DFT results

We ran r2SCAN on an O atom (bonded to 1 In, 1 Ga and 2 Zn; 3.18 Å from the defect) at an O vacancy holding one H (charge -1; as H on metal; the missing O was bonded to 1 In, 1 Ga and 2 Zn; nearest metals Zn at 1.7 Å, Ga at 2.0 Å, Zn at 2.3 Å, In at 2.5 Å and Zn at 3.2 Å) in amorphous InGaZnO4 of low density (4.75 g/cm³) (remark: such values missed their lab check; a learned potential made the glass; it may ionize in a larger cell; metals trap two of the electrons, and in HSE06 such forms are almost never as stable as charge +1; the sign means little, as η is near 1) and found that its C_Q (e²qQ/h) of ¹⁷O is 2.50 MHz and its quadrupole asymmetry parameter η is 0.92.